At the PBEsol level, a two-dimensional crystal of NaSbSeTe (uniaxial strain of +2.4% parallel to the shortest primitive vector, no Poisson relaxation) shows a hole effective mass (harmonic mean over directions) of 0.107 m₀, a strain energy Es of 3.227 meV/atom and a uniaxial stress (tension positive) of 2.018 N/m.

At the PBE+D3(BJ) level, HfZrCl₈ (P2) (remark: doubtful) shows a hole effective mass (harmonic mean over directions) of 1.986 m₀.

At the PBE level, In₂GaAlAs₄ (Pmm2) (under biaxial strain of -2.4% in the (100) plane) shows a hole effective mass (harmonic mean over directions) of 0.094 m₀.

At the LDA level, GeSi₂O₆ (C2) (ε_[001] = -0.8%, uniaxial) (remark: doubtful) shows a hole effective mass (harmonic mean over directions) of 3.110 m₀.

According to PBEsol, HgAl2S4 (I-4) (remark: doubtful) has a hole effective mass (harmonic mean over directions) of 1.847 m₀.

According to TPSS, BiSb₃Se₄Te₂ (Pm) (+3% (001) biaxial strain, out-of-plane dimension fixed) (remark: doubtful) has a hole effective mass (harmonic mean over directions) of 0.208 m₀.

According to PBE, a two-dimensional crystal of WSSe has a hole effective mass (harmonic mean over directions) of 0.431 m₀.

According to r2SCAN+rVV10, Pb₂SeTe (Pmn2₁) (remark: doubtful) has a hole effective mass (harmonic mean over directions) of 0.146 m₀.

According to TPSS, SnGeC₁₄ (P4̄m2) has a hole effective mass (harmonic mean over directions) of 0.369 m₀.

At the LAK level, HfGeSi₂O₈ (I4̄m2) (under biaxial strain of -2% in the (001) plane) shows a hole effective mass (harmonic mean over directions) of 1.841 m₀.

According to PBE+D3(BJ), CdPbSeTe (Pmm2) has a hole effective mass (harmonic mean over directions) of 0.519 m₀.

At the PBE level, lithium tellurite (Li₂TeO₃) (Cc) (remark: doubtful) shows a hole effective mass (harmonic mean over directions) of 2.210 m₀.

According to PBE, PbSiCSe (R3m) (at a pressure of 2 GPa) (remark: doubtful) has a hole effective mass (harmonic mean over directions) of 0.536 m₀.

According to LDA, Al₃P₂As (P3m1) has a hole effective mass (harmonic mean over directions) of 0.309 m₀, an isotropic shear modulus μ (Hill approximation) of 47.02 GPa, an E_Hill of 118.8 GPa, a second-order elastic constant C11 of 155.4 GPa and a second-order elastic constant C12 of 52.58 GPa.

At the MS2 level, LuSbO₃ (R3̄) (remark: doubtful) shows a hole effective mass (harmonic mean over directions) of 3.157 m₀.

According to SCAN, GaBN₂ (P3m1) has a hole effective mass (harmonic mean over directions) of 0.664 m₀.